Calculated properties

According to r2SCAN meta-GGA, CsSbBr₆ [F4̄3m] has a net moment of 0.00 μB/atom.

According to DFT (PBE), CsMnPdCl5 [Imma] has a net moment of 0.00 μB/atom.

According to r2SCAN meta-GGA, HfPt₂Cu [I4/mmm] has a net moment of 0.00 μB/atom.

At the r2SCAN meta-GGA level, La₂Y₃Pt₂In₄ [Pbam] shows a net moment of 0.00 μB/atom.

According to r2SCAN+U, CsCr₂F₅ [C2/m] has a net moment of 0.50 μB/atom.

At the r2SCAN+rVV10 level, CrI₂ [P3̄1c] shows a net moment of 1.33 μB/atom.

At the r2SCAN+rVV10 level, CaBiO₂Br [I4mm] shows a net moment of 0.00 μB/atom.

According to r2SCAN meta-GGA, BaPoO3 [P63mc] has a net moment of 0.00 μB/atom.

At the r2SCAN meta-GGA level, KMgP [P4/nmm] shows a net moment of 0.00 μB/atom.

According to r2SCAN+rVV10, Tl2Cu2HfO4 [C2/m] has a net moment of 0.00 μB/atom.

According to DFT (PBE), CoWOF₆ [Imm2] has a net moment of 0.00 μB/atom.

According to r2SCAN+U, SrMo₂O₄ [P2₁/m] has a net moment of 0.00 μB/atom.

At the r2SCAN+rVV10 level, FeRuF6 [P-1] shows a net moment of 0.00 μB/atom.

According to r2SCAN+rVV10, K₃CuCl₅ [C2/c] (remark: the magnetic order is undecided) has a net moment of 0.11 μB/atom.

According to r2SCAN+rVV10, K₃Au₃Sb₂ [R3̄m] has a net moment of 0.00 μB/atom.

At the r2SCAN+rVV10 level, Gd₅CuBi₃ [P6₃/mcm] shows a net moment of 4.42 μB/atom.

According to r2SCAN meta-GGA, PaU₂Se₃S₃ [P6̄2m] has a net moment of 0.56 μB/atom.

At the r2SCAN+U level, CrWI2Cl4 [P-1] shows a net moment of 0.00 μB/atom.

At the r2SCAN+rVV10 level, Cu₂Mn₃Te₄ [P4̄2m] shows a net moment of 0.56 μB/atom.

According to r2SCAN+U, Ni₇V₂O₁₁ [P1̄] has a net moment of 0.00 μB/atom.

At the DFT (PBE) level, Zr₃Sb [Pm3̄n] shows a net moment of 0.00 μB/atom.

At the r2SCAN meta-GGA level, cementite-type Pd₃P shows a net moment of 0.00 μB/atom.

At the r2SCAN meta-GGA level, SrPbTi₂O₆ [R3] shows a net moment of 0.00 μB/atom.

According to r2SCAN+U, Mn₃O₂F₆ [C2/m] has a net moment of 0.00 μB/atom.

According to DFT (PBE), NdTa3S6 [P6322] (remark: 4f moments left out) has a net moment of 0.00 μB/atom.

At the r2SCAN+rVV10 level, KInBr₂ [R3̄m] shows a net moment of 0.00 μB/atom.

At the r2SCAN meta-GGA level, Hg-1212 (Ba₂CaCu₂HgO₆) shows a net moment of 0.00 μB/atom.

At the r2SCAN+rVV10 level, EuSO4 [R3m] (remark: the magnetic order is undecided) shows a net moment of 1.17 μB/atom.

At the r2SCAN meta-GGA level, NaMg(CN₂)(N₃) [P2₁/m] shows a net moment of 0.00 μB/atom.

According to r2SCAN+rVV10, CaHg₂Sb [Cmcm] has a net moment of 0.00 μB/atom.

At the DFT (PBE) level, ordered Ge₀.₁₂₅Si₀.₈₇₅ [I4̄2m] shows a net moment of 0.00 μB/atom.

At the r2SCAN meta-GGA level, RbNa₂ScF₆ [Pc] shows a net moment of 0.00 μB/atom.